Simulation summary

## SrCaSe<sub>4</sub> (#125)
DFT-LDA results
volume: 24.3 Å³ per atom

## C4Cl4S3 (P-1), at 3 GPa
HSE06+D3(BJ) results
calculated minimum vertical band gap: 2.900 eV
hole eff. mass (directional harmonic avg.): 3.461 m₀

## Al<sub>4</sub>N<sub>2</sub>PAs (#160), (11-20) plane strained biaxially by +1.2%
DFT (PBEsol) results
volume: 15.6 Å³ per atom

## CuCo<sub>3</sub>Ni<sub>2</sub> (#38)
DFT (PBEsol) results
volumetric mass density: 9.384 g cm⁻³
mean nearest-neighbour (NN) spacing: 2.442 Å
lattice parameter along the a axis: 4.013 Å
lattice parameter b: 2.462 Å
lattice parameter c: 12.81 Å
average of the 12 shortest interatomic distances from the Cu site: 2.468 Å